- amorphous Si$_{3}$N$_{4}$ bearing NH$_{2}$ and NH, reconstructed and then loaded with 3.4 HCl per square nanometre, recoil ejection of NH3 from the surface, single trajectory, recoil energy 4.206 eV, whole NH$_{3}$ group kicked along the outward surface normal, 1 N–Si bond to the surface, group's N atom 2.00 Å below the topmost atom, 1.16 nm² cell, 0 K: r²SCAN molecular dynamics (remark: may be off, as the trajectory didn't conserve energy well; a learned potential made the glass) kinetic energy of NH$_{3}$ along the surface normal at t = 8.12 fs 3.00 eV, kinetic energy of NH$_{3}$ along the surface normal at t = 18.6 fs 1.64 eV, kinetic energy of NH$_{3}$ along the surface normal at t = 32.1 fs 0.85 eV, kinetic energy of NH$_{3}$ along the surface normal at t = 50.1 fs 0.45 eV, kinetic energy of NH$_{3}$ along the surface normal at t = 74.02 fs 0.39 eV, kinetic energy of NH$_{3}$ along the surface normal at t = 98.02 fs 0.32 eV
- tetragonal SrTiO$_{3}$, Ru$_{Ti}$, charge +2, spin 1, about C1 symmetry, nucleus: O with 1 Ru at 1.87 Å, 1 Ti at 2.12 Å and 3 Sr at 2.71 to 2.81 Å, 1.87 Å from the atom with the most spin: r²SCAN on HSE06 geometries (remark: some of the distortion may be the host's own) local spin population from Voronoi analysis 0.087 electrons
- Mo [Im$\bar{3}$m], periodically ordered alloy containing 1 Cu_Mo per 16 Mo lattice sites, uncharged Mo$_{15}$Cu ordered cell, symmetry Pm-3m, pulled along [100] under uniaxial stress: PBEsol σ$_{true}$ (tension, ε = 11.9%) 23.9 GPa, σ$_{true}$ (tension, ε = 12.5%) 23.7 GPa, σ$_{true}$ (tension, ε = 13.8%) 22.9 GPa, σ$_{true}$ (tension, ε = 15%) 21.3 GPa
- activated complex through which SnHCl$_{3}$ and SiH$_{4}$ exchange ligands in the gas phase to form SnH$_{2}$Cl$_{2}$ and SiH$_{3}$Cl, reaction path with spin multiplicity 1: ωB97X-D3(BJ) imag. freq. (abs. value) 328 1/cm, length of the extra tin-silicon bond connecting the two reaction partners 3.11 Å, Mayer bond order of the extra tin–silicon bond connecting the two reactant fragments 0.20, sum of Hirshfeld atomic charges Σq over the fragment from reactant 1 -0.07 e
- amorphous Ga-Zn oxide (Ga:Zn = 1:1), Zn atom (bonded to 4 O; 2.69 Å from the defect) at interstitial H (charge -1; as H on metal; nearest metals Ga at 1.6 Å, Zn at 1.7 Å, Zn at 2.7 Å, Ga at 2.7 Å and Ga at 3.2 Å): r²SCAN (remark: such values missed their lab check; a learned potential made the glass; usually not the lowest form at this charge; includes a lasting rearrangement of the glass) ⁶⁷Zn NQCC (C_Q) -29.6 MHz, EFG asymmetry parameter η 0.69
- YF$_{3}$(010) with one added YF$_{3}$ unit, reaction Y(acac)3* → Y(acac)3(g) at the added Y atom (originally bonded to 6 F), simulation cell with a 1.66 nm² cross-section parallel to the surface: r²SCAN+rVV10 (remark: not checked against measurements) desorption energy of the volatile etch product 2.40 eV
- bare NiAl(110) surface, ordered monolayer of the carboxylic acid C12H24O2 (R-COOH → RCOO* + ½ H2, R = undecyl), 4.33 molecules/nm², 1 per cell: rev-vdW-DF2 total number of gauche linkages in the tails 0 per cell, avg. no. of bonds to substrate 2 per molecule, mean O_ads–Al_surf bond length 1.90 Å
- TiAl [P4/mmm], L1_0 structure, deformed only along the normal to (001), lattice in the plane held: r²SCAN (remark: not checked against measurements; run without spin, though a magnetic state lies lower at the highest stress; in r2SCAN an instability sets in before the peak) σ$_{ideal}$ (uniaxial strain, first true-stress peak) 29.0 GPa, ε$_{eng}$ at peak tensile stress 36 %, ideal-strength-to-longitudinal-modulus ratio (σ$_{ideal}$/M) 0.157
- alpha-quartz SiO$_{2}$, F$_{O}$-Vac$_{O}$ associate, total spin moment of 1 μB in the 0 charge state and 0 μB in the -1 charge state, with a metastable structure in the 0 charge state: r²SCAN (remark: it has rearranged away from the named sites; such values missed their lab check) E$_{rel}$ (q = 0, from the q = -1 geometry) 2.26 eV, E$_{rel}$ (q = -1, from the q = 0 geometry) 3.24 eV
- ZnF2(101), reaction Zn* + 2 F* + 2 HCl(g) → Zn vacancy + ZnCl2(g) + 2 HF(g) at a top Zn atom (originally bonded to 5 F), 1.32 nm² cell: r²SCAN+rVV10 (remark: this method missed its lab check on which materials etch) energy change of the overall reaction per etched atom 2.41 eV
- a-InGaZnO (In:Ga:Zn = 3:2:1), Ga atom (bonded to 5 O; 3.20 Å from the defect) at an O vacancy holding one H (charge +1; as H on metal; the missing O was bonded to 1 In, 1 Ga and 2 Zn; nearest metals Ga at 1.9 Å, Zn at 2.3 Å, In at 2.5 Å, Zn at 2.6 Å and Ga at 3.2 Å): r²SCAN (remark: such values missed their lab check; a learned potential made the glass; includes a lasting rearrangement of the glass) ⁷¹Ga QCC (C_Q) 17.2 MHz, EFG asymmetry parameter η 0.64
- reaction 6 Al(C2H5)3(g) + 1/2 [ScI3]2(g) → Al3Sc(s) + 3 Al(C2H5)2I(g) + 6 C2H4(g) + 6 C2H6(g): r²SCAN+rVV10//rev-vdW-DF2 (remark: this method missed its lab check, putting depositions too far uphill) E$_{elec}$(products) − E$_{elec}$(reactants) 0.85 eV, ΔG$_{rxn}$ (200 °C, each gas at 1 bar) -4.34 eV, ΔG$_{rxn}$ (300 °C, each gas at 1 bar) -5.35 eV, ΔG$_{rxn}$ (400 °C, each gas at 1 bar) -6.33 eV
- Ge,Ti-codoped polar orthorhombic Hf$_{0.5}$Zr$_{0.5}$O$_{2}$ (Pca2₁) with 3.12% Ge and 3.12% Ti on the cation sites, stress-free, one Hf$_{15}$Zr$_{15}$GeTiO$_{64}$ SQS, homogeneous ferroelectric reversal, oxygen shifting across the cation planes via the Pbcm phase: r²SCAN (remark: not checked against measurements) activation barrier for ferroelectric switching 161.1 meV per formula unit, energy difference between the reversed and initial states at fixed dopant positions 0.3 meV per formula unit, half the switched polarization along c 74.6 μC/cm2
- gaseous MoF5(SH), name: pentafluoro(sulfanyl)molybdenum: G0W0@ωB97X-D3(BJ)//ωB97X-D3(BJ) (remark: not checked against measurements) electron binding energy of occupied level 7, numbered downward from the highest with degenerate levels taken together 15.6 eV, electron binding energy of occupied level 8, numbered downward from the highest with degenerate levels taken together 16.2 eV, electron binding energy of occupied level 9, numbered downward from the highest with degenerate levels taken together 16.7 eV, electron binding energy of occupied level 10, numbered downward from the highest with degenerate levels taken together 17.7 eV, electron binding energy of occupied level 11, numbered downward from the highest with degenerate levels taken together 18.1 eV, electron binding energy of occupied level 12, numbered downward from the highest with degenerate levels taken together 18.8 eV
- reaction CuI* → Cu* + I* on Al-terminated θ-CuAl2(001) precovered with 19.2 H per nm², 1.46 nm² of surface per periodic cell: r²SCAN+rVV10//rev-vdW-DF2 (remark: the same calculation in rev-vdW-DF2 missed its lab check on clean surfaces' barriers; the layer rearranges into a higher form than its reference, and a lower one may exist; no saddle was found on the path) E$_{a}$ along the proposed path (from the adsorbed reactant) 0.66 eV, peak energy of the proposed pathway relative to the adsorbed products at infinite separation 0.74 eV, maximum energy along the proposed reaction path, relative to the gas-phase reactant -3.37 eV, E$_{top}$ − E$_{top}$(clean surface) for the proposed reaction path, both vs. gas phase 0.02 eV
- gaseous SiH2(NsBu2), name: (di-sec-butylamido)dihydridosilicon: binary-encounter-Bethe (BEB) theory on G0W0 levels//ωB97X-D3(BJ) (remark: not checked against measurements) electron-impact TICS at 8 eV 0.170 Å², electron-impact TICS at 10 eV 0.657 Å², electron-impact TICS at 12 eV 1.38 Å², electron-impact TICS at 15 eV 4.44 Å², electron-impact TICS at 20 eV 11.3 Å², electron-impact TICS at 30 eV 21.2 Å²
- the (10-15)[1-210] symmetric tilt grain boundary in hcp Ti: PBEsol + Landauer transport (remark: the same calculation in r2SCAN missed its lab check; its magnetic state is unsure) specific resistance 1.93 fΩ m², electron reflection coefficient R (mean) 57.6 %, Landauer–Büttiker conductance per unit area 0.2993 ×10¹⁵ S/m²
- gaseous InC6H13O3 in the saturated vapor over solid In2(C4H7O3)2(Me)4 (C4H7O3 has SMILES COC(=O)C(C)[O-]), molecular crystal, space group P1, 1 formula unit per primitive cell: r²SCAN-D4//rev-vdW-DF2 (remark: the same calculation in rev-vdW-DF2 missed its lab check on differences between like compounds; melting and decomposition are ignored; this method overstates metal-organics' vapor pressures, on average over tenfold; a very soft mode may overstate the entropy and pressure) vapour-phase mole fraction at the temperature where the vapour pressure reaches 1 Torr 5e-07
- bare GaN(10-10), F atom (in F3S; bonded to S; F-S 1.67 Å) of reacted SF6 (split into F3S (on N), F (on N) and 2 × F (on Ga)), coverage 1.01 per nm²: r²SCAN ΔSCF on r²SCAN+rVV10 geometries (remark: not checked against measurements; other products may be lower) F 1s binding energy shift relative to F bonded to S in gas-phase SF$_{6}$ -5.11 eV, initial-state component of the F 1s binding energy shift with respect to F bound to S in gaseous SF$_{6}$ -2.53 eV, final-state term of ΔBE(F 1s) vs. gas-phase SF$_{6}$ (reference F bonded to S) -2.58 eV
- gaseous Al2(hmds)2(Me)2(NH2)2 in the saturated vapor over solid Al2(hmds)2(Me)2(NH2)2, molecular crystal, SG P21/c, 2 f.u./primitive cell, hypothetical packing modeled on the Ga analog: rev-vdW-DF2 (remark: this method missed its lab check on differences between like compounds; melting and decomposition are ignored; this method overstates metal-organics' vapor pressures, on average over tenfold; a very soft mode may overstate the entropy and pressure; this functional's sublimation energies depend on the pseudopotentials) vapour-phase mole fraction at the temperature where the vapour pressure reaches 1 Torr 1
- a-InGaZnO (In:Ga:Zn = 5:1:6), hydroxyl's O at interstitial H (charge +1): HSE06 ΔSCF on r²SCAN geometries (remark: a learned potential made the glass; without the cell's charged background, about 0.2 eV higher per unit of positive charge; some sites aren't minima in HSE06; some sites include a lasting rearrangement of the glass) ΔE$_{B}$(O 1s) relative to the O average in the defect-free film (mean of 30 sites) 1.59 eV, O 1s core-level shift (CLS) from the mean O 1s BE of the defect-free film, minimum across 30 sites 0.83 eV, O 1s core-level binding energy shift relative to the O average in the defect-free film (maximum over 30 sites) 2.14 eV, O 1s core-level binding energy shift relative to the O average in the defect-free film, averaged over the 11 sites bonded to 2 In and 1 Zn 1.54 eV, O 1s XPS binding-energy shift from the element's average in the defect-free film (mean over the 7 sites 3-fold coordinated by In) 1.60 eV, O 1s core-level binding energy shift relative to the O average in the defect-free film, averaged over the 8 sites bonded to 1 In and 2 Zn 1.60 eV
- amorphous InGaO_x (In/Ga = 2/1), O atom (neighbours Ga at 1.97 Å (which has 6 O), In at 2.06 Å (5 O), In at 2.22 Å (6 O), Ga at 2.30 Å (5 O); 2.05 Å from the defect) at an O vacancy (charge +2; the missing O was bonded to 2 In and 1 Ga; nearest metals In at 2.2 Å, In at 2.2 Å, Ga at 2.9 Å, In at 3.1 Å and Ga at 3.2 Å): LAK with a full core hole on r²SCAN geometries (remark: such values missed their lab check; a learned potential made the glass) O K-edge onset energy relative to that of the same atom in the defect-free cell -1.02 eV, change in oxygen K-edge X-ray absorption centroid energy from that of the same atom without the defect -0.51 eV
- amorphous Ga-Zn oxide (Ga:Zn = 1:2), O atom (bonded to 2 Ga and 1 Zn; 2.75 Å from the defect) at an O vacancy holding two H (charge 0; as two H on metals; the missing O was bonded to 4 Zn; nearest metals Zn at 1.6 Å, Zn at 1.8 Å, Zn at 2.3 Å, Zn at 2.6 Å and Zn at 3.4 Å): r²SCAN (remark: such values missed their lab check; a learned potential made the glass; the sign means little, as η is near 1) ¹⁷O quadrupolar coupling constant C_Q 5.07 MHz, EFG asymmetry parameter η 0.92
- gaseous Hf(OSi(CH3)(OSiH3)2)(MeCp)(CH3)2: ωB97X-D3(BJ) permanent dipole moment 1.10 D
- P-4m2 phase of Si$_{3}$Ge with zinc substituted for 6.25% of its germanium atoms (7.5×10²⁰ dopants per cm³), ordered alloy phase, periodic dopants in the neutral charge state, undoped r2SCAN lattice vectors, spin-orbit effects omitted: TASK on r²SCAN geometries (remark: the same calculation in HSE06 missed its lab check) calculated hole-induced band gap change in the pristine host (jellium model, equal carrier density) 0.034 eV, m*$_{h}$,opt of the undoped host at matched carrier density with jellium compensation 0.346 mₑ, bare plasma energy of the undoped host with the same number of holes in jellium 2.45 eV
- SiH$_{2}$I$_{2}$* → SiH$_{2}$I* + I* on Cl-precovered, Si-terminated Mo$_{3}$Si(110) (8.9 Cl/nm²), 1.35 nm² of surface per periodic cell: RPBE//rev-vdW-DF2 (remark: the layer rearranges into a higher form than its reference, and a lower one may exist; it binds differently on the clean surface) change in transition-state energy from the clean surface, with both energies relative to the gas 5.29 eV
- GaP, Cd$_{Ga}$, charge -1, atom: Ga with 4 P at 2.32 to 2.37 Å, 3.9 Å from the defect: r²SCAN ΔSCF (remark: such values missed their lab check, which had only other elements; one k-point can split like atoms by about 0.3 eV) binding-energy shift of the Ga 2p photoemission peak from its position in the defect-free material -0.34 eV, initial-state Ga 2p binding-energy shift with respect to the pristine crystal -0.34 eV, final-state contribution to the Ga 2p core-level shift relative to the perfect crystal 0.00 eV
- conversion of adsorbed HCOOH to adsorbed HCOO plus adsorbed hydrogen on Rh(111) covered beforehand by 1.3 hfac per nm², 1.57 nm² cell, hfac: hexafluoroacetylacetonate: RPBE//rev-vdW-DF2 forward activation barrier from the adsorbed reactant 0.57 eV, reverse reaction barrier with respect to separately adsorbed products 0.97 eV
- amorphous InZnO_x (In/Zn = 1/2), mean spectrum of 8 random O atoms, quenched structure 3, no defects, broadening of 1 eV, energy axis shifted so the ZnO peak matches experiment: r²SCAN with half a core hole (remark: not checked against measurements; a learned potential made the glass) O K-edge absorption intensity at the top of peak 1 of 2 (as a cross section) 1.04 Mb, O K-edge absorption cross section at the 2nd of 2 peaks 0.88 Mb
- hydroxylated β-Ga$_{2}$O$_{3}$(010) with 5.8 terminal and 5.8 bridging OH/nm², reaction O-H* + Ti(OiPr)4 → O-Ti(OiPr)3* + iPrOH (first ligand exchange), cell cross-section 1.37 nm² parallel to the surface: RPBE//r²SCAN+rVV10 (remark: r2SCAN+rVV10 missed its lab check on barriers; the path ends above the lowest product, and the step's own rise may be far lower) overall energy barrier including desorption (largest rise from any state to a later one) 1.49 eV
- monoclinic HfO$_{2}$, Ca$_{Hf}$-Vac$_{O}$ associate, O sublattice position coordinated by 3 Hf atoms, mean separation 2.08 Å, total spin magnetization 1 μB (charge state -1), 0 μB (charge state -2), metastable state of the -2 defect: HSE06 (remark: such barriers missed their lab check, and real ones can be far lower) classical electron trapping barrier from configuration-coordinate potential energy curves, defect charge -1 before capture 0.01 eV, nonradiative electron capture barrier in the Marcus approximation, charge state -1 before capture 0.01 eV
- O_i near the SiO$_{2}$/4H-SiC interface on the polar c-plane faces, interface 1 of SiO$_{2}$ on Si-face 4H-SiC (0001), 0.3 Å into the 4H-SiC, coordinated by 1 C and 1 Si in charge state 0 and by 2 Si in charge state -2: TASK (remark: one site in one model; a metastable level in HSE06; its rebonding leaves an atom further out short of a bond; the same calculation in HSE06 missed its lab check) (0/-1) charge transition level above the VBM of 4H-SiC 2.73 eV